We ran hybrid DFT (HSE06) on gallium incorporated on the aluminum sublattice adjacent to hydrogen at an interstitial site in theta-Al2O3 (charge 0, spin 1/2, on the Al site with 4 O at a mean 1.77 Å, about C1 symmetry, nucleus: O with 2 Al at 1.75 to 1.82 Å and 1 Ga at 1.83 Å, 2.52 Å from the atom with the most spin) (remark: this charge is never the stable one) and found that its integrated p spin density inside the atomic PAW sphere is 0.037 electrons. We ran hybrid DFT (HSE06) on Hf on Mg's site in MgO (Fm-3m) (charge 0, spin 1, about C2h symmetry, nucleus: O with 6 Mg at 2.10 to 2.11 Å, 3.64 Å from the atom with the most spin, mean of 4 alike) and found that its integrated p spin density inside the atomic PAW sphere is 0.002 electrons.